## subsurface interstitial F under the Al-terminated θ-CuAl2(001) surface, 1.4 F atoms/nm², most stable site 2.15 to 5 Å deep
rev-vdW-DF2 results
remark: this method missed its lab check on pure metals; reference state: not fully relaxed
energy difference ΔE with respect to F at the surface adsorption site: 1.26 eV